First-principles data

clean (111) facet of bixbyite-structured In2O3, O atom (in HO2; bonded to H and O, and to In of the surface) of reacted H2O2 (split into HO2 (on In) and H (on O)), coverage 0.56 per nm² | r²SCAN ΔSCF on r²SCAN+rVV10 geometries (remark: other products may be lower; less sure, as electrons probably drifted into a level that the hole pulls down) | E_B(O 1s) (adsorbate-free surface E_vac = 0, calibrated to one experimental line): 539.21 eV | E_B(O 1s) − E_B(substrate O 1s): 4.27 eV | O 1s core-level shift from the substrate line (final-state part only): 1.33 eV
diffusion of Ar along the Σ11 (113)[1-10] symmetric tilt GB in fcc Rh | DFT-r2SCAN (remark: this method missed its lab check) | total activation energy for diffusion along [1-10]: 2.48 eV | total activation energy for diffusion along [33-2]: 2.97 eV | change in diffusion activation energy from bulk to boundary (direction of lowest activation energy): -0.24 eV | Q_gb,min − Q_bulk + E_seg: -1.36 eV
an As vacancy near the interface of Al2O3 on As-terminated In0.5Ga0.5As(001), 1.1 Å into the In0.5Ga0.5As from interface 1, the upper As-terminated (001) face of In0.5Ga0.5As against Al2O3, at a site bonded to 1 Al + 1 Ga + 1 In | TASK (remark: one site in one model; not converged with the cell's size; the same calculation in HSE06 missed its lab check) | disproportionation energy U_eff for 2 D^q → D^(q+1) + D^(q−1), q = +2: -0.85 eV
amorphous oxide with a metal composition of In:Ga:Zn = 2:1:3, Zn atom (neighbours O at 2.01, 2.01 and 2.08 Å; H at 1.73 Å; nearest metal Zn at 3.05 Å; 1.73 Å from the defect) at an O vacancy holding one H (charge +1; as H on metal; the missing O was bonded to 2 In and 2 Zn; nearest metals Zn at 2.0 Å, In at 2.3 Å, In at 2.3 Å, Zn at 3.0 Å and Zn at 3.1 Å) | r²SCAN ΔSCF (remark: not checked against measurements; a learned potential made the glass; without the cell's charged background, about 0.2 eV higher per unit of positive charge) | zinc 2p core-level binding energy minus its mean value in the film without defects: 0.57 eV
shorted FeCAP made of (001)-oriented Pca21 ZrO2 and (111)-oriented, titanium-terminated TiN electrodes, 8 cation planes thick, rock-salt TiN strained to fit the film, abrupt single-domain model, polarization counted from cubic fluorite, with 1/2 O added and 1/2 H added for each outermost cation at its top interface, polarized away from the top interface | LDA on r²SCAN+rVV10 geometries (remark: not checked against measurements; a band edge is near the Fermi level in r2SCAN+rVV10, so carriers may spill into the film) | electric field in the film perpendicular to the interfaces (positive in the polarisation direction): -2.7 MV/cm
aqueous complexation reaction [Co(H2O)6]³⁺ + C5H7O2⁻ = [Co(C5H7O2)(H2O)4]²⁺ + 2 H2O, ligand, in any protonation state: acetylacetonate | ωB97M-V/SMD//B3LYP-D4 with no outer waters (remark: this method missed its lab check; the method's mean absolute error on like measurements is 9.3 log units) | log K for binding at 25 °C: 31.1 | standard Gibbs free energy change for the reaction at 25 °C: -177.7 kJ/mol
amorphous phase of SnO2, one N2 molecule, at one cell's bottleneck, centred 1.64 Å from the nearest atom of the undisturbed glass, closest contact N to O 2.26 Å, at the transition state | r²SCAN+rVV10 (remark: a learned potential made the glass; for the intact gas, which may also react with the glass; what the saddle joins is unconfirmed; the top is approximate, as no saddle converged) | highest harmonic eigenfrequency of the guest with the glass immobilised: 2360 cm-1 | 2nd highest harmonic frequency of the guest (host atoms fixed): 390 cm-1 | 3rd highest harmonic normal-mode frequency of the gas species with the glass network fixed: 380 cm-1 | 4th highest harmonic frequency of the guest (host atoms fixed): 300 cm-1 | 5th highest harmonic frequency of the guest (host atoms fixed): 240 cm-1
the reaction RhF6* → RhF5* + F* on Al/Rh-terminated RhAl(110) precovered with 3.0 CH3CH(CH2)CH3 per nm², 1.01 nm² cell | r²SCAN+rVV10//rev-vdW-DF2 (remark: the same calculation in rev-vdW-DF2 missed its lab check on clean surfaces' barriers; further bonds break past the saddle) | energy of the activated complex relative to the reactant in the gas phase: -8.52 eV
indium gallium oxide (amorphous, 3 In per 1 Ga), O atom (bonded to 4 In; to 3 In without the defect; 2.83 Å from the defect) at an O vacancy (charge 0; the missing O was bonded to 3 In and 1 Ga; nearest metals In at 1.5 Å, In at 2.4 Å, Ga at 2.5 Å, In at 2.6 Å and In at 2.8 Å) | DFT-r2SCAN (remark: not checked against measurements; a learned potential made the glass; it may ionize in a larger cell; includes a lasting rearrangement of the glass; with the core hole its sign may differ) | O 1s binding energy shift in the initial-state approximation, relative to the O mean in the pristine film: -0.18 eV | initial-state O 1s core-level binding energy shift relative to the same atom in the defect-free structure: 0.38 eV
NbC (niobium carbide) (Fm-3m, #225), Os substitutional on C | DFT-r2SCAN | Bader charge on Os: -1.34 e | local magnetic moment on Os: 0 μ_B | relaxation volume: 14.3 Å^3 | d_min(Os-Nb): 2.44 angstrom
Si3H8* → SiH3SiH2* + SiH3* on the (111) face of NiSi, Ni/Si-terminated, with 1.3 iPr-amd nm⁻² preadsorbed, 1.54 nm² cell, iPr-amd: N,N'-diisopropylacetamidinate | rev-vdW-DF2 (remark: not checked against measurements; an adsorbed state may be short-lived; only a state on top of the layer, and a chemisorbed one may have been missed; it may split as it lands) | Δ_rE for separately adsorbed species: -1.45 eV
reaction Hf(CH3)(NH3)Cp2* → Hf(CH3)Cp2* + NH3* on Hf/N-terminated HfN(100) | harmonic transition-state theory on optB88-vdW//rev-vdW-DF2 (remark: the same calculation in rev-vdW-DF2 missed its lab check on barriers) | base-10 logarithm of the forward reaction rate constant in s⁻¹ at 200 °C: 9.4 | base-10 logarithm of the forward reaction rate constant in s⁻¹ at 300 °C: 10.1 | base-10 logarithm of the forward reaction rate constant in s⁻¹ at 400 °C: 10.7 | log10(k_rev/s⁻¹) at 300 °C, per site at unit coverages: -1.0